Calculated properties

crystal & space group & case & functional & remark & result \\
\hline
K2PtCl6-type Rb$_2$ZrCl$_6$ & - & neutral H interstitial, supercell size: 36 atoms & WC & - & total spin moment per cell 1 μ_B; largest local magnetic moment (spin contribution) 0.345 μ_B \\
magnesium vanadium oxide (MgVO$_3$) & Cmcm & Au replacing Mg, 1-in-6 replacement & r2SCAN & - & total spin moment per cell 5 μ_B; largest local magnetic moment (spin contribution) 0.806 μ_B \\
Zn$_2$PBr & I-42d & neutral Br monovacancy, supercell size: 32 atoms & LDA & doubtful & total spin moment per cell 0.112 μ_B; largest local magnetic moment (spin contribution) 0.005 μ_B \\
RbAuI$_4$O$_{12}$ & C2 & neutral I monovacancy (site 2 of 2), supercell size: 36 atoms & PBEsol & - & total spin moment per cell 1 μ_B \\
barium niobium oxide (BaNb$_2$O$_6$) & Pbam & Ge replacing O (site 3 of 3), doped with 8.33% germanium & LDA & - & total spin moment per cell 0.000 μ_B; largest local magnetic moment (spin contribution) 0.000 μ_B \\
Zr$_3$GeO$_8$ & I-42m & Rh replacing Zr (8-fold site), 1-in-6 replacement & PBEsol+SOC & - & total spin moment per cell 0.961 μ_B; largest local magnetic moment (spin contribution) 0.535 μ_B; maximum on-site orbital magnetic moment (absolute value) 0.117 μ_B \\
magnesium cadmium zinc telluride (Mg$_2$CdZnTe$_4$) & Amm2 & Cu replacing Cd, 1-in-4 replacement & r2SCAN+D4 & - & total spin moment per cell 0.901 μ_B; largest local magnetic moment (spin contribution) 0.225 μ_B \\
CrPS$_4$ & C2/m & Sb replacing P, 1-in-6 replacement & vdW-DF-C09 & - & total spin moment per cell 18 μ_B; largest local magnetic moment (spin contribution) 2.950 μ_B \\
β-B2O3 & Cmc21 & Br substituting for O (3-fold site), 1 in 18 & r2SCAN & - & total spin moment per cell 1 μ_B; largest local magnetic moment (spin contribution) 0.151 μ_B \\
calcium cobalt manganese oxide (Ca$_3$CoMnO$_6$) & R-3c & neutral Co monovacancy, supercell size: 44 atoms & r2SCAN+rVV10 & - & total spin moment per cell 23 μ_B; largest local magnetic moment (spin contribution) 2.870 μ_B \\
sodium calcium tin bromide (Na$_2$CaSnBr$_6$) & R3 & Mg replacing Na (site 2 of 2), 1-in-6 replacement & PBEsol & - & total spin moment per cell 1 μ_B \\
α-CuI$_2$O$_6$ & - & F replacing O (site 3 of 6), 1-in-24 replacement & r2SCAN+rVV10 & - & total spin moment per cell 3 μ_B; largest local magnetic moment (spin contribution) 0.621 μ_B \\
cobalt nickel copper silicide (CoNiCuSi) & F-43m & neutral Ni antisite on the Cu site, supercell size: 32 atoms & r2SCAN & doubtful & total spin moment per cell 10.6 μ_B \\
cooperite (PtS) & - & Nb replacing Pt, 1-in-16 replacement & LAK & doubtful: the moment doesn't fit the electron count, so bands are partly filled on this k-mesh & total spin moment per cell 2.199 μ_B; largest local magnetic moment (spin contribution) 1.419 μ_B \\
Pb2CoWO6 & #12 & Ga atom occupying a Co lattice site (GaCo), 1 of 4 replaced & SOGGA & not the ground state & total spin moment per cell 8.001 μ_B; largest local magnetic moment (spin contribution) 2.459 μ_B \\
Fe3Al & Fm-3m & Re substituting for Fe (next to 8 Fe), 1 in 24 & r2SCAN & doubtful & total spin moment per cell 56.81 μ_B \\
strontium bismuth oxide (SrBi$_2$O$_4$) & R-3m & Ge replacing Bi, 1-in-8 replacement & rVV10 & doubtful: the moment doesn't fit the electron count, so bands are partly filled on this k-mesh & total spin moment per cell 0.556 μ_B; largest local magnetic moment (spin contribution) 0.050 μ_B \\
cubic Hf3N4 & I-43d & Ir substituting for Hf, 1 in 12 & r2SCAN & - & total spin moment per cell 1 μ_B; largest local magnetic moment (spin contribution) 0.411 μ_B \\
In5GaNAs5 & P1 & neutral As vacancy (site 4 of 5), 24-atom cell & r2SCAN+rVV10 & doubtful & total spin moment per cell 0.301 μ_B; largest local magnetic moment (spin contribution) 0.025 μ_B \\
ringwoodite (Mg$_2$SiO$_4$) & - & Mo replacing Si, 1-in-8 replacement & AM05+U & - & total spin moment per cell 2.001 μ_B; largest local magnetic moment (spin contribution) 1.804 μ_B \\
barium aluminum titanium oxide (BaAl$_2$Ti$_2$O$_8$) & P-3 & Ge replacing Al, 1-in-4 replacement & HLE16 & - & total spin moment per cell 1.001 μ_B; largest local magnetic moment (spin contribution) 0.938 μ_B \\
YAP (YAlO$_3$) & - & Pd replacing Al, doped with 12.5% palladium & r2SCAN+D3(BJ)-ATM & - & total spin moment per cell 1 μ_B; largest local magnetic moment (spin contribution) 0.606 μ_B \\
molybdenum bromide (MoBr$_3$) & Pmmn & neutral Cu interstitial, supercell size: 32 atoms & r2SCAN+rVV10 & doubtful & total spin moment per cell 0.021 μ_B; largest local magnetic moment (spin contribution) 2.125 μ_B \\
Fe13Ge3 & Pm-3m & Ga substituting for Fe (site 4 of 4), 1 in 26 & PBEsol & doubtful & total spin moment per cell 48.76 μ_B \\